amorphous indium gallium zinc oxide with an atomic ratio of In:Ga:Zn = 1:3:6, Ga atom (bonded to 5 O; 3.85 Å from the defect) at interstitial H (charge +1; as a hydroxyl; nearest metals Zn at 2.4 Å, Zn at 2.5 Å, Zn at 2.5 Å, Zn at 2.6 Å and Ga at 2.8 Å) | r²SCAN (remark: such values missed their lab check; a learned potential made the glass; the sign means little, as η is near 1) | quadrupole coupling C_Q of ⁷¹Ga -18.5 MHz | field-gradient asymmetry η 0.99
cubic Y2O3 [Ia-3], vacancy of Y, charge +2, spin 3/2, on the Y site with 6 O at a mean 2.28 Å, about C2 symmetry, nucleus: O with 1 O at 1.32 Å and 2 Y at 2.57 to 2.62 Å, 3.67 Å from the atom with the most spin, mean of 2 alike | r2SCAN on HSE06 geometries (remark: the state is in doubt; the ground state is unsure; the sign means little, as η is near 1) | quadrupole coupling eQVzz/h of ¹⁷O 14.7 MHz
InGaZnO4 [P2/m], Se on O's site, with its cations ordered, on the O site with 1 Ga + 3 In neighbours at a mean 2.15 Å, net spin 1 μB at charge +1 and 0 μB at charge 0, in a metastable form at charge +1 | DD-r2SCAN (remark: one charge is never the lowest (negative U); such values missed their lab check) | emission width at 0 K (electron capture at charge +1) 0.48 eV | emission width at 0 K (hole capture at charge 0) 0.37 eV
one adsorbed Cl atom on an Al(111) substrate | PBEsol (remark: the same calculation in r2SCAN+rVV10 missed its lab check on barriers) | hopping diffusion barrier in the easiest direction 0.100 eV
adsorbed CH3CCH2N(CH3)CH3 on Ni/Si-terminated NiSi(111) | r2SCAN+rVV10//rev-vdW-DF2 (remark: the same calculation in rev-vdW-DF2 missed its lab check) | formation energy (against CH4(g), NH3(g) and H2(g)) 3.26 eV
amorphous SiO2 with 4.1 F/nm², etch step (*O)2SiF2 + Cl(g) → (*O)SiClF2 + *O• (Cl• breaking the Si-O back bond, from the Si side; once the site has reacted with 1 HF), at a site where one Si atom starts bonded to F at 1.56, F at 1.57, O at 1.60, O at 1.60 Å, 1.45 nm² cell | HSE06-D3(BJ)//r2SCAN+rVV10 (remark: this method missed its lab check on barriers; one patch of a glass that a learned potential made; one site of one small amorphous model; semilocal DFT tends to lower or remove radicals' barriers; the surface is metastable, as it has a lower form) | activation barrier (from the adsorbed state) 1.28 eV | reverse barrier 0.06 eV | overall barrier (largest rise from any state to a later one) 1.28 eV
BSG dielectric containing four boron atoms per 15 silicon atoms (represented by Si30B8O72), reaction Si-O + H2O → Si-OH + H-O of one molecule with one Si-O bond, at one 1.63 Å bond picked for a low transition state and for a low product, with the attacked Si bonded to 4 O, and the leaving O to 1 B and 1 Si at an angle of 137° to the bond | r2SCAN on r2SCAN+rVV10 geometries (remark: not checked against measurements; the glass is a bond-switching model) | energy of the molecule beside the bond before it reacts (relative to the free gas and the empty glass) -0.01 eV
gallium(III) antimonide (GaSb) [#216], substitutional Mn on the Ga sublattice at an anti-phase boundary on (110), charge -1 | r²SCAN (remark: not checked against measurements) | segregation energy (on the site nearest the fault plane, negative if bound) 0.382 eV | segregation energy (on the lowest site near the fault, negative if bound) -0.027 eV